PET-MAD, harmonic (on a structure that the potential relaxed and DFT didn't) run on TcH (space group P63/mmc), element: H finished: wavenumber of the lowest-lying q = 0 optical phonon computed with an ML potential (negative for an unstable mode) = 174 cm-1, ML-potential frequency of the top Gamma-point phonon excluding the LO shift = 1066 cm-1, phonon ω_min over cell-doubling q (ML potential, < 0 if imaginary) = 133 cm-1, largest imaginary phonon frequency from a machine-learning potential (given as negative, 0 if none) = 0 cm-1, maximum phonon frequency (machine-learning potential) = 1066 cm-1, average phonon frequency from a machine-learning interatomic potential = 483 cm-1
PET-MAD, harmonic (on a structure that the potential relaxed and DFT didn't) run on intermetallic SrIn6Pb2 (space group P4/mmm), element: Sr finished: wavenumber of the lowest-lying q = 0 optical phonon computed with an ML potential (negative for an unstable mode) = -20 cm-1, ML-potential frequency of the top Gamma-point phonon excluding the LO shift = 167 cm-1, phonon ω_min over cell-doubling q (ML potential, < 0 if imaginary) = -22 cm-1, largest imaginary phonon frequency from a machine-learning potential (given as negative, 0 if none) = -22 cm-1, maximum phonon frequency (machine-learning potential) = 175 cm-1
a learned potential, harmonic, on a structure that the potential relaxed and DFT didn't run on Li2MgF4 (space group C2/m) finished: wavenumber of the lowest-lying q = 0 optical phonon computed with an ML potential (negative for an unstable mode) = 59 cm-1, ML-potential frequency of the top Gamma-point phonon excluding the LO shift = 614 cm-1, phonon ω_min over cell-doubling q (ML potential, < 0 if imaginary) = 74 cm-1, largest imaginary phonon frequency from a machine-learning potential (given as negative, 0 if none) = 0 cm-1, maximum phonon frequency (machine-learning potential) = 698 cm-1, average phonon frequency from a machine-learning interatomic potential = 346 cm-1
a learned potential, harmonic, on a structure that the potential relaxed and DFT didn't run on CsNa2AuTe2 (space group Cmcm), element: Cs finished: wavenumber of the lowest-lying q = 0 optical phonon computed with an ML potential (negative for an unstable mode) = -19 cm-1, ML-potential frequency of the top Gamma-point phonon excluding the LO shift = 210 cm-1, phonon ω_min over cell-doubling q (ML potential, < 0 if imaginary) = -20 cm-1, largest imaginary phonon frequency from a machine-learning potential (given as negative, 0 if none) = -20 cm-1, maximum phonon frequency (machine-learning potential) = 213 cm-1
a learned potential, harmonic, on a structure that the potential relaxed and DFT didn't run on zirconium tantalum hydride ZrTa4H5 (space group P2/m), element: H finished: wavenumber of the lowest-lying q = 0 optical phonon computed with an ML potential (negative for an unstable mode) = 101 cm-1, ML-potential frequency of the top Gamma-point phonon excluding the LO shift = 1543 cm-1, phonon ω_min over cell-doubling q (ML potential, < 0 if imaginary) = 53 cm-1, largest imaginary phonon frequency from a machine-learning potential (given as negative, 0 if none) = 0 cm-1, maximum phonon frequency (machine-learning potential) = 1547 cm-1, average phonon frequency from a machine-learning interatomic potential = 752 cm-1
a learned potential, harmonic, on a structure that the potential relaxed and DFT didn't run on WTeO6 (space group P21/c), element: Te finished: wavenumber of the lowest-lying q = 0 optical phonon computed with an ML potential (negative for an unstable mode) = 65 cm-1, ML-potential frequency of the top Gamma-point phonon excluding the LO shift = 1007 cm-1, phonon ω_min over cell-doubling q (ML potential, < 0 if imaginary) = 53 cm-1, largest imaginary phonon frequency from a machine-learning potential (given as negative, 0 if none) = 0 cm-1, maximum phonon frequency (machine-learning potential) = 1014 cm-1, average phonon frequency from a machine-learning interatomic potential = 417 cm-1
a learned potential, harmonic, on a structure that the potential relaxed and DFT didn't run on barium ruthenium antimonide BaRu2Sb2 (space group I4/mmm), element: Sb finished: wavenumber of the lowest-lying q = 0 optical phonon computed with an ML potential (negative for an unstable mode) = 96 cm-1, ML-potential frequency of the top Gamma-point phonon excluding the LO shift = 246 cm-1, phonon ω_min over cell-doubling q (ML potential, < 0 if imaginary) = 55 cm-1, largest imaginary phonon frequency from a machine-learning potential (given as negative, 0 if none) = 0 cm-1, maximum phonon frequency (machine-learning potential) = 246 cm-1, average phonon frequency from a machine-learning interatomic potential = 147 cm-1
a learned potential, harmonic, on a structure that the potential relaxed and DFT didn't run on intermetallic LuPdZn (space group P-62m) finished: wavenumber of the lowest-lying q = 0 optical phonon computed with an ML potential (negative for an unstable mode) = 66 cm-1, ML-potential frequency of the top Gamma-point phonon excluding the LO shift = 180 cm-1, phonon ω_min over cell-doubling q (ML potential, < 0 if imaginary) = 30 cm-1, largest imaginary phonon frequency from a machine-learning potential (given as negative, 0 if none) = 0 cm-1, maximum phonon frequency (machine-learning potential) = 195 cm-1, average phonon frequency from a machine-learning interatomic potential = 114 cm-1